| formula | symmetry | case | measured | theory | remark | result |
|---|---|---|---|---|---|---|
| Ag8Sn | I4/mmm | (001) surface plane, 8.1 Å film | - | HISS | doubtful: it includes the strain energy of another functional's geometry | surface energy σ 0.82 J/m^2 |
| Mg5Bi | P-62m | (10-10) surface, 19.2 Å film | - | PBEsol | - | surface energy σ 0.72 J/m^2 |
| MgScS2 | R-3m | (11-20) surface plane, 7.2 Å film | - | PBEsol | - | near-Fermi-level density of states (DOS, window half-width ≈ 0.2 eV) 0.694 states/eV per atom |
| La2AuAl6Ge4 | R-3m | (10-11) surface plane, 7.3 Å film | - | r²SCAN+SOC | doubtful: it includes the strain energy of another functional's geometry | surface energy σ 1.07 J/m^2 |
| Ta2Pt | I4/mmm | (001) surface plane, 12.7 Å film | - | vdW-DF-C09 | - | WF 4.64 eV |
| Mg4Zn3 | P63/m | - | - | PET-OMat-S (machine-learned potential) | - | heat of formation -0.05 eV atom⁻¹ |
| MnAl3 | P42/mnm | - | - | PBEsol | - | near-Fermi-level density of states (DOS, window half-width ≈ 0.4 eV) 0.394 states/eV per atom; degree of spin polarisation around E_F 28.52 %; largest on-site spin moment 0.958 Bohr magnetons |
| BaCrO4 | I41/amd | (100) surface, 11.7 Å film | bulk BaCrO4 (Pnma): band gap = 2.63 eV | HSE06 | - | calculated direct gap E_g,dir 4.171 eV |
| BSe | - | C substituting for B in a sheet, 1 in 32 | - | PBEsol | doubtful | net spin magnetic moment per cell 0.500 Bohr magnetons; largest on-site spin moment 0.065 Bohr magnetons |
| HfNi2Cu | I4/mmm | point defect Zr_Hf, 1 in 8 | - | r²SCAN | - | length of lattice vector a 3.790 Å; cell length c 7.277 Å; average distance from the dopant site to its 12 nearest neighbors 2.654 Å; relative change in volume per atom 0.237 % |
| Ir3Co4 | P-1 | - | - | PBEsol | - | length of lattice vector a 5.105 Å; lattice parameter b 5.791 Å; cell length c 6.280 Å; volumetric mass density 16.17 g/cm^3; average nearest-neighbor distance 2.524 Å; shortest interatomic distance d_min 2.515 Å |
| FeAuZn | P4/nmm | (101) surface, 11.3 Å film | - | HSE12s | - | near-Fermi-level density of states (DOS, window half-width ≈ 0.2 eV) 0.303 states/eV per atom; largest on-site spin moment 3.460 Bohr magnetons |
| hafnium oxide (HfO2) | Pca21 | (110) surface plane, 10.9 Å film | HfO2 (phase not stated): electron affinity = 2.7 eV | HLE16 | - | CBM depth below vacuum 3.10 eV |
| Nb5Ge | Cmmm | - | - | r²SCAN | - | volume 17.5 Å³ per atom |
| Cd4ZnTe5 | Cm | point defect V_Cd (q = 0) (site 1 of 4), 30-atom cell, from the pure elements | - | HSE06 | doubtful: it includes the strain energy of another functional's geometry | E_f 3.47 eV |
| scandium oxyiodide (ScOI) | - | point defect S_O (site 2 of 2) in a sheet, 1 in 8 | - | SCAN+rVV10 | doubtful | CBM depth below vacuum 3.87 eV |
| Hf2RuGe2 | P4/mbm | - | - | r²SCAN | - | length of lattice vector a 6.419 Å; cell length c 4.129 Å; volumetric mass density 11.78 g/cm^3; average nearest-neighbor distance 2.568 Å; shortest interatomic distance d_min 2.488 Å |
| infinite-layer CaCuO2 | - | point defect Nb_Cu, 1 in 8 | - | MACE-MPA-0 (machine-learned potential) | - | substitution energy E_sub -2.99 eV |
| K4NaAt5 | R-3m | (11-20) surface plane, 5.0 Å film | - | HSEsol | - | calculated direct gap E_g,dir 3.950 eV |
| Sb2H8IBr | P4mm | - | - | vdW-DF3-opt2 | - | heat of formation 0.07 eV atom⁻¹ |
| Ag2HfCl6 | P-31m | sheet, 3 layers | - | r²SCAN+D3(BJ) | - | calculated band-gap energy 2.95 eV |
| Hf2ZrS4Te2 | C2/m | sheet, 1 layer | - | r²SCAN+D3(BJ) | - | calculated band-gap energy 0.29 eV |
| SrCa2YSe4 | P2/m | point defect Ca_Se (q = 0) (next to 3 Ca, 2 Sr and 1 Y), 32-atom cell | - | r²SCAN | - | near-Fermi-level density of states (DOS, window half-width ≈ 0.4 eV) 0.399 states/eV per atom |
| Fe5Co6Al | Immm | (001) surface, 11.9 Å film | - | r²SCAN | - | WF 4.99 eV |
| TiSi | Cmmm | (100) surface, 16.2 Å film | - | HSEsol | - | WF 3.89 eV |
| TlFeSe2 | C2/m | (100) surface plane, 10.3 Å film | - | PBEsol | not the ground state; doubtful | surface energy σ 0.23 J/m^2 |
| Co2Te2ClBr | Pmm2 | sheet, 1 layer | - | HISS | - | magnetic moment per atom 0.13 Bohr magnetons per atom |
| Sc4TiIr5 | P4/mmm | (110) surface, 4.4 Å film | - | HSE06 | - | calculated band-gap energy 0.00 eV |
| SrMgAu5 | I-4m2 | point defect Cd_Mg, 1 in 4 | - | PBEsol | - | substitution energy E_sub 0.82 eV |
| TiRhP | F-43m | - | - | PBEsol | - | volume 15.4 Å³ per atom |
| Ni3Zn4 | P63/m | point defect Al_Zn (next to 9 Ni and 3 Zn), 1 in 16 | - | PBEsol | - | near-Fermi-level density of states (DOS, window half-width ≈ 0.4 eV) 0.509 states/eV per atom |
| ScGa3Al3N7 | Cm | point defect Ge_Al (site 2 of 3), 1 in 9 | - | r²SCAN+rVV10 | - | substitution energy E_sub 4.30 eV |